Al2NbRu in No. 123, cadmium substituting for aluminum, x_Cd = 5% / r2SCAN / length of lattice vector a: 2.987 angstrom / unit cell dimension c: 6.778 angstrom / mean distance between the dopant and its 13 nearest neighbours: 2.867 angstrom / change in cell volume per atom: 0.901 %
AgInNi2 in No. 164, tin substituting for indium (6-fold site), 1 out of 9 / r2SCAN / length of lattice vector a: 5.093 angstrom / unit cell dimension c: 8.741 angstrom / mean distance between the dopant and its 6 nearest neighbours: 2.529 angstrom / change in cell volume per atom: -0.015 %
CaMg2N2 in No. 164, bismuth substituting for nitrogen, 1 out of 12 / r2SCAN / length of lattice vector a: 3.625 angstrom / unit cell dimension c: 6.297 angstrom / mean distance between the dopant and its 4 nearest neighbours: 2.716 angstrom / change in cell volume per atom: 9.604 %
L12 NbRu3, zirconium substituting for niobium, x_Zr = 25% / r2SCAN / length of lattice vector a: 3.890 angstrom / mean distance between the dopant and its 12 nearest neighbours: 2.809 angstrom / change in cell volume per atom: 1.470 %
AsCdPSn in No. 1, sulfur substituting for phosphorus, 1 out of 10 / r2SCAN / length of lattice vector a: 6.038 angstrom / unit-cell edge length b: 6.051 angstrom / unit cell dimension c: 7.300 angstrom / mean distance between the dopant and its 4 nearest neighbours: 2.644 angstrom / change in cell volume per atom: 0.844 %
wurtzite GaN, europium substituting for gallium, 1 out of 18 / PBEsol / length of lattice vector a: 3.218 angstrom / unit cell dimension c: 5.228 angstrom / mean distance between the dopant and its 4 nearest neighbours: 2.223 angstrom / change in cell volume per atom: 3.080 %
Mg4PbSe5 in No. 44, tellurium substituting for selenium (next to 4 Mg), x_Te = 5% / HSE06 / length of lattice vector a: 4.281 angstrom / unit-cell edge length b: 22.18 angstrom / unit cell dimension c: 6.106 angstrom / mean distance between the dopant and its 4 nearest neighbours: 2.772 angstrom / change in cell volume per atom: 1.277 %
IrSn in No. 164, magnesium substituting for tin, 1 out of 18 / r2SCAN / length of lattice vector a: 3.981 angstrom / unit cell dimension c: 5.642 angstrom / mean distance between the dopant and its 6 nearest neighbours: 2.752 angstrom / change in cell volume per atom: -0.297 %
BiGdO3 in No. 8 / PBEsol / length of lattice vector a: 8.846 angstrom / unit-cell edge length b: 8.630 angstrom / unit cell dimension c: 4.425 angstrom
FeMn2Ni7Pt2 in No. 65 / r2SCAN / length of lattice vector a: 5.155 angstrom / unit-cell edge length b: 15.50 angstrom / unit cell dimension c: 3.610 angstrom
Au3Cr in No. 139 / r2SCAN / length of lattice vector a: 4.119 angstrom / unit cell dimension c: 16.02 angstrom
OPb in No. 19, indium substituting for lead (site 2 of 2), 1 out of 16 / r2SCAN / length of lattice vector a: 5.228 angstrom / unit-cell edge length b: 5.565 angstrom / unit cell dimension c: 10.85 angstrom / mean distance between the dopant and its 3 nearest neighbours: 2.126 angstrom / change in cell volume per atom: -0.368 %
Pb4SeTe3 in R-3m, Sb substituting for Te (site 3 of 3), 5.56% Sb / r2SCAN / length of lattice vector a: 4.542 angstrom / unit cell dimension c: 89.57 angstrom / mean distance between the dopant and its 6 nearest neighbours: 3.151 angstrom / change in cell volume per atom: -0.466 %
Cl3Co in No. 12 / r2SCAN+rVV10 / length of lattice vector a: 5.721 angstrom / unit-cell edge length b: 9.907 angstrom / unit cell dimension c: 5.924 angstrom
ClSbTe, 2D sheet / r2SCAN / length of lattice vector a: 4.175 angstrom / thickness between the outermost atoms: 3.306 angstrom
chalcopyrite AgInSe2, aluminum substituting for indium, 1 out of 8 / r2SCAN / length of lattice vector a: 6.132 angstrom / unit cell dimension c: 11.75 angstrom / mean distance between the dopant and its 4 nearest neighbours: 2.410 angstrom / change in cell volume per atom: -1.650 %